DFT results

According to r2SCAN+U, at 0 K, by one route, BaPb3Fe2Nb2O12 in P42nm has a Psp of 76.1 μC cm⁻².